Computed values

[r²SCAN+rVV10] rhombohedral Tl2Pb2Se3 (space group R-3m, no. 166): shear modulus = 16 GPa, E-modulus = 42 GPa
[a test of r²SCAN+U's magnetic order (no splitting calculated)] monoclinic Na2MnCl6 (space group P21/c, no. 14): HSE06-calculated average altermagnetic (AM) splitting of opposite-spin bands = 0.000 eV
[PBE] monoclinic GdCuS2 (space group P21/c, no. 14): computed E_gap = 0.91 eV
[r2SCAN] tetragonal Dy2AlGe2 (space group P4/mbm, no. 127) (remark: 4f levels left out): computed E_gap = 0.00 eV
[PBE] Mg3NF3 (space group Pm-3m): density = 3.09 g cm⁻³, energy relative to competing phases = -8 meV atom⁻¹, cohesive energy = 4.43 eV atom⁻¹ [experimental value: density 3.18 g/cm³ (cubic, X-ray density, powder X-ray diffraction)]
[r²SCAN+U+rVV10] tetragonal VTcBr6 (space group P42/m, no. 84): computed smallest valence-to-conduction band separation at the same k-point = 0.71 eV
[r²SCAN+rVV10] orthorhombic RbMn4SbTe3 (space group Cmcm, no. 63): magnetic moment per atom = 0.00 μ_B/atom
[r2SCAN] Ba2Mn4AsP3 (space group P4mm): density = 5.05 g cm⁻³, energy relative to competing phases = 3 meV atom⁻¹, cohesive energy = 4.04 eV atom⁻¹
[HSE06] rhombohedral Rb2HgF4 (space group R3m, no. 160): formation energy = -2.22 eV atom⁻¹
[r²SCAN+rVV10] trigonal Be2VN3 (space group P-3m1, no. 164): density = 3.84 g cm⁻³, energy relative to competing phases = 159 meV atom⁻¹, cohesive energy = 5.54 eV atom⁻¹, N(EF) = 0.07 per eV per atom
[r2SCAN] rhombohedral HfTaN3 (space group R3c, no. 161): density = 11.09 g cm⁻³, energy relative to competing phases = 39 meV atom⁻¹, cohesive energy = 7.25 eV atom⁻¹
[r²SCAN+U] cubic HfVF6 (space group Fm-3m, no. 225): largest local moment = 2.27 Bohr magnetons, saturation magnetization = 0.00 T, energy gain of the FM state over the most stable alternative spin configuration = -2 meV per magnetic atom
[r2SCAN] cubic LuYMgCd (space group F-43m, no. 216): magnetic moment per atom = 0.00 μ_B/atom
[r2SCAN] rhombohedral sodium hexafluoroarsenate: formation energy = -2.58 eV atom⁻¹
[PBEsol] cubic Ba2LaBiO6 (space group Fm-3m, no. 225): cell volume per atom = 17.0 Å3/atom
[r2SCAN] orthorhombic CrSnO(BO3) (space group Pnma, no. 62): cell volume per atom = 12.0 Å3/atom